Relaxed structures from a DFT study of the reaction O-Hf(C5H5)(NMe2)2* + H2O → O-Hf(C5H5)(NMe2)(OH)* + HNMe2 (co-reactant's ligand exchange; following O-H* + HfCp(NMe2)3 → O-Hf(C5H5)(NMe2)2* + HNMe2; the grafted Hf is bonded to one O and one OH of the surface) on amorphous HfO2 with 6.7 OH per nm²

They can include metastable forms and reference structures, such as a clean host or a free molecule. Learned potentials proposed many of the starting structures, and made any amorphous part.

A slab (C7H25Hf29NO64), relaxed in r2SCAN+rVV10 with the first 49 atoms held:
126
Lattice="11.0452 0 0 -0.3012 10.8186 0 0 0 30" pbc="T T F"
H 3.936 6.808 6
O 4.147 7.473 6.655
H 0.503 1.544 7.021
H 2.618 3.776 7.005
O 1.034 0.885 7.479
O 1.971 3.436 7.627
H 6.892 8.544 7.691
O 1.544 9.102 7.87
O 9.528 8.735 8.066
Hf 3.057 7.979 8.209
H 4.377 10.627 8.22
O 2.018 6.307 8.3
O 4.565 9.685 8.312
O 6.901 8.257 8.61
Hf -0.088 9.996 8.559
O 10.165 4.413 8.75
Hf 2.333 1.742 8.914
O 4.261 1.958 8.916
Hf 1.026 4.792 8.981
H 6.879 6.044 8.958
O 9.872 0.572 9.287
O 6.962 5.309 9.578
O 7.571 2.533 9.751
Hf 8.725 8.243 9.782
O 1.72 0.124 9.932
Hf 5.617 9.168 10.042
O 1.548 3.061 10.13
Hf 8.717 4.309 10.109
O 3.958 7.954 10.117
Hf 5.618 2.347 10.356
O 9.403 6.454 10.389
O 10.53 9.066 10.431
O 5.564 0.263 10.567
Hf 8.797 1.012 10.78
O 7.66 9.826 10.836
O 0.983 5.385 10.872
O 5.046 4.194 10.951
O 6.887 7.56 10.973
O 9.74 2.813 11.216
Hf 6.206 5.764 11.69
O 1.466 8.172 11.661
Hf 0.733 10.249 11.7
Hf -0.152 6.857 11.828
Hf 0.517 3.438 11.92
O 7.726 4.499 11.956
O 4.279 2.079 12.061
O 6.846 1.814 12.203
Hf 3.387 7.977 12.179
O 5.192 9.052 12.168
O 9.985 0.179 12.25
O 1.01 1.497 12.358
O 4.191 6.136 12.356
Hf 5.144 0.297 12.644
O 10.279 5.046 12.579
O 2.793 10.198 12.56
Hf 4.031 3.951 12.819
O 9.411 8.128 12.817
Hf 7.385 8.67 12.762
O 2.059 4.032 13.137
O 6.833 6.844 13.479
O 6.723 10.459 13.472
Hf 7.474 3.159 13.571
O 5.796 4.322 13.611
O 0.46 9.929 13.735
O 0.415 6.871 13.898
Hf 10.782 1.072 13.985
O -0.063 3.164 14.191
O 8.859 1.751 14.26
O 3.012 8.13 14.258
O 4.494 0.081 14.549
Hf 10.253 5.165 14.558
O 3.827 2.781 14.798
O 8.304 4.705 14.791
Hf 10.172 8.638 14.755
Hf 2.281 10.124 14.761
H 5.65 5.111 14.883
O 7.877 8.738 14.93
Hf 7.863 0.182 15.127
O 1.53 1.233 15.104
O 6.57 1.925 15.051
Hf 1.867 3.334 15.093
O 3.199 5.229 15.117
Hf 7.507 6.649 15.418
Hf 1.91 6.823 15.37
O 9.579 10.533 15.386
O 9.533 6.867 15.579
O 0.741 5.037 15.819
O 5.744 5.571 15.791
O 0.981 8.652 15.864
Hf 4.869 1.557 16.008
O 3.417 0.042 16.715
O 6.481 0.017 16.735
H 7.997 4.478 16.895
Hf 4.165 4.83 16.909
H 5.736 9.996 16.904
O 2.397 3.571 17.191
O 5.039 3.057 17.323
O 8.004 5.345 17.315
O 2.778 6.531 17.267
O 6.841 7.595 17.259
H 2.748 0.257 17.373
H 7.182 8.484 17.378
H 1.663 4.141 17.461
H 2.924 7.116 18.012
H 8.741 3.302 18.543
H 6.3 3.472 18.473
O 4.993 5.719 18.543
Hf 6.834 6.087 18.784
H 7.883 1.937 19.295
N 6.835 3.782 19.316
H 8.414 8.841 19.343
C 8.086 3.011 19.363
C 8.025 8.034 19.948
H 9.75 6.635 20.044
H 8.608 3.205 20.301
H 5.015 3.934 20.347
C 8.737 6.878 20.327
H 5.752 2.319 20.404
C 5.956 3.394 20.433
H 5.929 8.679 20.361
C 6.717 7.951 20.49
C 7.865 6.072 21.098
C 6.621 6.741 21.21
H 6.429 3.632 21.387
H 8.119 5.125 21.547
H 5.746 6.378 21.728

A slab (C7H25Hf29NO64), relaxed in r2SCAN+rVV10 with the first 49 atoms held:
126
Lattice="11.0452 0 0 -0.3012 10.8186 0 0 0 30" pbc="T T F"
H 3.936 6.808 6
O 4.147 7.473 6.655
H 0.503 1.544 7.021
H 2.618 3.776 7.005
O 1.034 0.885 7.479
O 1.971 3.436 7.627
H 6.892 8.544 7.691
O 1.544 9.102 7.87
O 9.528 8.735 8.066
Hf 3.057 7.979 8.209
H 4.377 10.627 8.22
O 2.018 6.307 8.3
O 4.565 9.685 8.312
O 6.901 8.257 8.61
Hf -0.088 9.996 8.559
O 10.165 4.413 8.75
Hf 2.333 1.742 8.914
O 4.261 1.958 8.916
Hf 1.026 4.792 8.981
H 6.879 6.044 8.958
O 9.872 0.572 9.287
O 6.962 5.309 9.578
O 7.571 2.533 9.751
Hf 8.725 8.243 9.782
O 1.72 0.124 9.932
Hf 5.617 9.168 10.042
O 1.548 3.061 10.13
Hf 8.717 4.309 10.109
O 3.958 7.954 10.117
Hf 5.618 2.347 10.356
O 9.403 6.454 10.389
O 10.53 9.066 10.431
O 5.564 0.263 10.567
Hf 8.797 1.012 10.78
O 7.66 9.826 10.836
O 0.983 5.385 10.872
O 5.046 4.194 10.951
O 6.887 7.56 10.973
O 9.74 2.813 11.216
Hf 6.206 5.764 11.69
O 1.466 8.172 11.661
Hf 0.733 10.249 11.7
Hf -0.152 6.857 11.828
Hf 0.517 3.438 11.92
O 7.726 4.499 11.956
O 4.279 2.079 12.061
O 6.846 1.814 12.203
Hf 3.387 7.977 12.179
O 5.192 9.052 12.168
O 9.968 0.17 12.257
O 0.991 1.481 12.34
O 4.176 6.117 12.333
Hf 5.166 0.302 12.633
O 10.282 5.036 12.579
O 2.796 10.178 12.555
Hf 4.024 3.997 12.766
O 9.402 8.111 12.792
Hf 7.377 8.666 12.763
O 2.083 3.896 13.155
O 6.765 6.859 13.49
O 6.703 10.448 13.487
Hf 7.483 3.142 13.606
O 5.773 4.247 13.595
O 0.453 9.913 13.725
O 0.408 6.863 13.885
Hf 10.788 1.068 13.982
O -0.071 3.154 14.211
O 8.859 1.735 14.252
O 3.033 8.115 14.254
O 4.445 0.136 14.532
Hf 10.209 5.15 14.559
Hf 10.155 8.612 14.738
O 8.273 4.703 14.822
Hf 2.251 10.092 14.751
H 5.779 4.885 14.894
O 7.922 8.755 14.893
O 3.187 5.21 15.021
Hf 7.905 0.146 15.134
O 1.567 1.226 15.075
O 6.564 1.88 15.089
Hf 1.855 3.333 15.149
O 3.887 2.851 15.24
Hf 1.904 6.8 15.347
O 9.619 10.528 15.386
Hf 7.416 6.713 15.476
O 9.49 6.848 15.539
O 0.723 5.047 15.817
O 5.851 5.311 15.819
O 0.979 8.62 15.847
Hf 4.921 1.352 16.07
H 5.097 7.729 16.446
O 3.114 10.685 16.712
O 6.221 10.7 16.687
Hf 4.175 4.688 16.81
O 6.008 7.786 16.764
H 6.061 9.748 16.865
O 2.94 6.512 17.146
O 2.342 3.591 17.235
H 2.481 10.812 17.425
O 5.017 2.811 17.591
H 1.656 4.158 17.605
O 7.901 6.55 17.581
H 8.763 6.231 17.854
H 3.041 6.949 17.994
H 5.478 2.928 18.426
H 7.354 4.203 18.449
O 4.951 5.484 18.449
H 4.368 9.313 18.472
Hf 6.294 6.79 18.901
H 6.919 9.91 19.038
C 4.941 8.915 19.299
H 8.756 4.004 19.507
C 7.677 4.231 19.493
C 6.293 9.23 19.596
H 7.179 3.4 20.025
N 7.382 5.508 20.118
H 3.505 7.541 20.31
C 4.487 7.99 20.262
C 6.67 8.486 20.733
C 5.557 7.705 21.137
H 7.643 8.501 21.202
H 8.949 5.267 21.513
C 7.87 5.486 21.475
H 7.713 6.437 21.979
H 5.526 7.016 21.966
H 7.373 4.704 22.073
